DFT results

Compound  Space group  System  Method  Remark  Result  experiment
Mo5Ta3(100) surface  I4/mmm  6.7 Å film  DFT (PBEsol)  -  surface energy 3.18 J/m2  -
PtS5Se5Sn4  Cm  nanosheet, 2 layers  HSE06+D3(BJ)  -  calculated band gap 1.67 eV  -
Fe3Ga2  -  (10-11)-oriented slab, about 8 Å thick, with Cu for the outermost Fe  r2SCAN meta-GGA  -  net magnetic moment 1.16 μB/atom  -
Al2GaPSb2  Imm2  -  GW (G0W0@r²SCAN)  -  calculated band gap 1.24 eV  -
Mn3Ga2Al2  -  (100) film, about 8 Å thick (on the ordered crystal's own axes), with Sn for the outermost Al  HSE06 hybrid DFT  -  density of states within about 0.2 eV of the Fermi level 0.341 states/eV per atom; spin polarisation near the Fermi level -16.33 %; largest spin moment on one atom 3.727 μB  -
Cs4Se2Te3S  P1  -  MACE-MPA-0 (machine-learned potential)  -  shear modulus (Hill average) 4.36 GPa; Young's modulus (Hill average) 11.35 GPa; highest zone-centre vibration of the computed cell 335.0 cm⁻¹; energy of mixing from Cs2SeS2 and Cs2SeTe2 in the Cmc21 structure 5.235 meV/atom; Poisson's ratio (Hill average) 0.302; longitudinal speed of sound in a polycrystal 1.958 km/s  -
CuNiSn4  P4/mmm  In dopant on a Sn site, 1 in 16  PET-OMat-S (machine-learned potential)  -  substitution energy -0.08 eV  -
AsS5Sc6  C2/m  -  DFT (PBEsol)  without LO-TO splitting  highest zone-center phonon frequency 337 cm-1  -
AlB2-type B2U  -  Nb dopant on a U site, 1 in 12  r²SCAN+SOC  -  substitution energy 0.35 eV  -
Ni2Si(010) surface  Pmmn  5.6 Å film  rev-vdW-DF2  doubtful: it includes the strain energy of another functional's geometry  surface energy 2.12 J/m2  -
CoCr2  I4/mmm  neutral Cr vacancy, 27-atom cell  MS-PBEl  -  density of states within about 0.4 eV of the Fermi level 0.929 states/eV per atom  -
InSe3Sn  -  neutral Sn antisite on the Se site in a sheet, 30-atom cell, from the pure elements  HSE06 hybrid DFT  doubtful: it includes the strain energy of another functional's geometry  formation energy 0.72 eV  -
Ge4Te3Se  R-3m  -  DFT-LDA  doubtful: it includes the strain energy of another functional's geometry  energy of mixing from GeTe and GeSe in the R-3m structure 7.664 meV/atom  -
Ba3Cu6Ge2Si  C2/m  -  PBEsol+D3(BJ)  -  density of states within about 0.4 eV of the Fermi level 0.439 states/eV per atom  -
Ag5Se(10-10) surface  P-62m  13.1 Å film  rMS-RPBEl  -  work function 4.75 eV  -
RuZr4(101) surface  I4/m  12.1 Å film  r2SCAN meta-GGA  -  calculated band gap 0.00 eV  -
NbO6ScSr2  C2/m  neutral Sr vacancy, 30-atom cell  HLE16  -  net spin moment of the cell 2 μB; largest spin moment on one atom 0.416 μB  -
C4HfNbTi2(010) surface  Cm  6.3 Å film  r²SCAN+D3(BJ)-ATM  -  density of states within about 0.2 eV of the Fermi level 0.445 states/eV per atom  -
AlCoHf3InZr3  P-6  -  DFT-LDA  -  density of states within about 0.4 eV of the Fermi level 1.041 states/eV per atom  -
CuHfSc2  -  (110)-oriented slab, about 9 Å thick (on the ordered crystal's own axes), with Ag for the outermost Cu  HISS  -  calculated band gap 0.00 eV  -
C2Hf4N3Ti  Immm  -  SOGGA  -  density of states within about 0.4 eV of the Fermi level 0.312 states/eV per atom  -
AlN4ScY2(010) surface  C2/m  4.9 Å film  HSEsol  -  ionization energy 3.71 eV  -
AlIrSc2(110) surface  P4/mmm  7.0 Å film  HSE06 hybrid DFT  doubtful: the k-mesh, or the interpolation on it, may be too coarse  density of states within about 0.2 eV of the Fermi level 0.468 states/eV per atom  -
O3SnSr  Imma  -  DFT-LDA  -  calculated widest gap near the Fermi level 1.721 eV; calculated gap between filled and empty levels 1.721 eV  O3SnSr (Pnma): band gap = 3.93 eV
Mg2Mo3O8  P63mc  Cu substituting for Mg (6-fold site), 1 in 4  DFT (PBEsol)  doubtful: a label or description may not fit the structure that was computed  substitution energy 5.04 eV  -
Zr2Pd9Cu  P4/mmm  neutral Cu-on-Pd antisite (site 2 of 4), 24-atom cell, from the pure elements  r2SCAN meta-GGA  -  formation energy 0.64 eV  -
Hf2Pd4Si4Zr  Immm  -  SevenNet-l3i5 (machine-learned potential)  -  formation energy -0.87 eV/atom  -
epsilon-NTi2(001) surface  -  7.5 Å film  DFT (PBEsol)  -  density of states within about 0.2 eV of the Fermi level 1.007 states/eV per atom  -
Hf2PSe2  R-3m  Mo dopant on a Hf site, 1 in 14  optB88-vdW  doubtful: it includes the strain energy of another functional's geometry  substitution energy 2.43 eV  -
FeCo2Si  Fm-3m  -  PBEsol+DMFT  -  largest lasting moment of a d shell in the paramagnet 2.477 μB; largest instantaneous moment of a d shell 2.692 μB  -
SeS  P212121  As substituting for S (site 2 of 2), 1 in 16  DD-r²SCANH  doubtful  calculated widest gap near the Fermi level 1.274 eV  -
Ba2GaPt  R3m  neutral Pt vacancy, 28-atom cell  r2SCAN meta-GGA  -  mean outward shift of the defect site's first shell of neighbours 0.178 Å; largest shift of a host atom 0.180 Å  -